First-principles data

Within ωB97M-V//ωB97X-D3(BJ), the dissociative attachment of a free electron to WH2F4 (gas phase, products WH2F3⁻ and F) (remark: not checked against measurements; a ground state's spin is unsure; spin-contaminated) is found to have a minimum energy thermochemically required for the reaction at 0 K of 2.56 eV.